{"compound": "gas-phase reaction Zr(tBu)4 → ZrH(tBu)3 + Me2C=CH2", "method": "transition-state theory on PBE0-D3(BJ)", "remark": "not checked against measurements", "log10 of the high-pressure rate constant in s⁻¹ (200 °C)": -3.1, "log10 of the high-pressure rate constant in s⁻¹ (300 °C)": -0.2, "log10 of the high-pressure rate constant in s⁻¹ (400 °C)": 1.8}
{"compound": "Ru(0001) surface under thermal ALD of Ru with Ru(CH2CHCHCH2)(CO)3 and 1,3-cyclohexadiene supplied in turn", "system": "doses: 10 Pa for 2 s then 100 Pa for 10 s, with 5 s purges, chd: 1,3-cyclohexadiene", "method": "a mean-field microkinetic model on r²SCAN+rVV10//rev-vdW-DF2 (worse than guessing on published processes)", "remark": "this model missed its lab check; the precursor already loosens a ligand as it lands; the model has no sink for the precursor's carbon, so any that stays limits growth; no growth of Ru, with solid C favoured; that may be false, as this functional puts deposition too far uphill; not yet steady", "net Ru growth per cycle (100 °C) [atoms/nm²]": 0.0050}
{"compound": "InGaZnO4 (indium gallium zinc oxide)", "space_group": "P2/m", "system": "Ga-site Os, ordered cations, spin moment of 2 μB in the +3 charge state and 1 μB in the +2 charge state", "method": "HISS + one-dimensional multiphonon theory with HSE06 coupling", "remark": "the carrier changes its orbital on the way; other routes probably dominate; the repulsion is overstated; such values missed their lab check badly, and real capture can be far faster", "direct multiphonon capture cross-section at 300 K (hole capture at charge +2) [cm²]": 6.1e-23}
{"compound": "polar o-ZrO2 with 12.5% of the cations replaced by Ce", "system": "(001) growth plane, -2% biaxial strain, disorder represented by a single quasi-random Zr28Ce4O64 supercell", "method": "r2SCAN", "remark": "not checked against measurements", "lattice constant a [Å]": 5.217, "lattice constant b [Å]": 5.021, "lattice constant c [Å]": 5.226}
{"compound": "TiCl4 on the fluorinated rutile TiO2(110) surface carrying 5.2 terminal and 5.2 bridging F atoms per nm²", "system": "undissociated, 0.87 molecules/nm²", "method": "ωB97M-V//r²SCAN+rVV10", "remark": "not checked against measurements; depends on the slab's thickness; the surface is metastable, as it has a lower form", "adsorption energy (negative if bound) [eV]": -0.39}
{"compound": "TiBr4* + SiH3* → TiBr3* + SiH3Br* on C54-TiSi2(111) (Si termination)", "method": "harmonic transition-state theory on optB88-vdW//rev-vdW-DF2", "remark": "the same calculation in rev-vdW-DF2 missed its lab check on barriers", "log10 of the forward rate constant in s⁻¹ (200 °C, per site at unit coverages)": 6.8, "log10 of the forward rate constant in s⁻¹ (300 °C, per site at unit coverages)": 7.7, "log10 of the forward rate constant in s⁻¹ (400 °C, per site at unit coverages)": 8.4}
{"compound": "tetragonal (P42/nmc) HfO2 with uncompensated O vacancies on 3.12% of the O sites", "system": "epitaxially matched to polar-phase (001) at 0% in-plane biaxial strain, oriented to minimize its own energy, Hf32O62 cell", "method": "LDA", "remark": "the same calculation in r2SCAN+rVV10 missed its lab check; functionals disagree widely", "mean static permittivity (at fixed strain)": 67.4, "static permittivity normal to the film (at fixed strain, with its fourfold axis in the film's plane)": 93.1, "lowest principal static permittivity (at fixed strain)": 18.4, "middle principal static permittivity (at fixed strain)": 80.3, "highest principal static permittivity (at fixed strain)": 103.5}
{"compound": "appearance of Cl⁺ from gaseous GeCl(OH)3 under electron impact (co-products: Ge(OH)3 + 2 e⁻)", "method": "B2GP-PLYP-D3(BJ)//ωB97X-D3(BJ)", "remark": "not checked against measurements", "thermochemical threshold energy at 0 K [eV]": 16.98}
{"compound": "(2×1)-O/W(110) with 1/2 ML of O at 3-fold sites", "system": "reaction MoF6 → MoF5* + F*, 1.13 nm² of surface per supercell", "method": "rev-vdW-DF2//r²SCAN+rVV10", "remark": "r2SCAN+rVV10 missed its lab check on barriers; includes a rearrangement of the surface", "activation barrier (from the adsorbed state) [eV]": 0.10}
{"compound": "CoAl (cobalt monoaluminide)", "space_group": "Pm-3m", "system": "Cl_i migration, P_Cl2 = 1 bar, hypothetical dilute solution with compound formation suppressed", "method": "r²SCAN+rVV10 + harmonic transition-state theory on rescaled r²SCAN geometries and vibrations", "remark": "not checked against measurements; run without spin, though r2SCAN would give the crystal moments; the small cell strains the interstitial, raising its energy; the small cell strains the saddle, raising its energy", "log10 of the permeability in atoms/(m s) (100 °C)": -89.4, "log10 of the permeability in atoms/(m s) (400 °C)": -41.7, "log10 of the permeability in atoms/(m s) (800 °C)": -19.5}
{"compound": "pair of neutral Cu and Mo atoms in vacuum", "system": "lowest-energy state found, ratio of the interatomic potential to the unscreened nuclear repulsion", "method": "scalar-relativistic r²SCAN", "remark": "not checked against measurements", "screening function (1.3 Å apart)": 0.00217, "screening function (1.4 Å apart)": 0.00146, "screening function (1.5 Å apart)": 0.000955, "screening function (1.6 Å apart)": 0.000597, "screening function (1.8 Å apart)": 0.000160, "screening function (2 Å apart)": -6.47e-05}
{"compound": "bare Ir(111)", "system": "reaction NH3 → NH2* + H* (dissociative adsorption), 1.02 nm² cell", "method": "rev-vdW-DF2//r²SCAN+rVV10", "remark": "not checked against measurements", "adsorption energy before reaction (negative if bound) [eV]": -1.23, "reaction energy (from the separated reactants to the product) [eV]": -0.80}
{"compound": "porous organosilicate glass (SiCOH) with a CH3:Si ratio of 2:3 (Si27C18O45H54 model)", "system": "one H2O molecule, at rest in the deepest energy well of a single cell, centered 2.34 Å from the closest atom of the undisturbed matrix, with a closest contact of 1.99 Å between H and O", "method": "r²SCAN+rVV10", "remark": "the glass is a bond-switching model", "harmonic wavenumber of the guest with the glass held still (highest mode) [cm-1]": 3770, "harmonic wavenumber of the guest with the glass held still (2nd highest mode) [cm-1]": 3680, "harmonic wavenumber of the guest with the glass held still (3rd highest mode) [cm-1]": 1620, "harmonic wavenumber of the guest with the glass held still (4th highest mode) [cm-1]": 520, "harmonic wavenumber of the guest with the glass held still (5th highest mode) [cm-1]": 460, "harmonic wavenumber of the guest with the glass held still (6th highest mode) [cm-1]": 390}
{"compound": "Si0.5Ge0.5(100)-(2×1) at 1 ML H coverage (one H on each dimer atom)", "system": "band of the Si-H stretch of SiH bonded to two Ge and Si (mixed with the Si-H stretch of SiH bonded to Ge and two Si; 2 modes per cell), computational cell 1.2 nm² in area", "method": "PBEsol", "remark": "one random arrangement of the alloy", "harmonic wavenumber (intensity-weighted mean) [cm-1]": 2096}
{"compound": "180° wall between polar domains on the (11-20) plane of wurtzite Zn0.833Cd0.167O", "system": "(11-20) armchair IDB, one 240-site random-alloy cell", "method": "LDA on r²SCAN+rVV10 geometries", "remark": "not checked against measurements", "wall energy [mJ/m²]": 197, "mean barrier for the wall to move one step, held flat [mJ/m²]": 143}
{"compound": "Si(110) with adsorbed H covering the rest of the surface", "system": "band of the antisymmetric deformation of SiH3 bonded to Ge (2 modes per cell) at the reacting site after the step SiH4(g) → SiH3* + H* (at two bonded surface atoms (bare Ge and bare Ge)), computational cell 1.3 nm² in area", "method": "r²SCAN+rVV10", "remark": "the product may have lower forms", "harmonic wavenumber (intensity-weighted mean) [cm-1]": 938, "harmonic wavenumber with D in place of H [cm-1]": 672}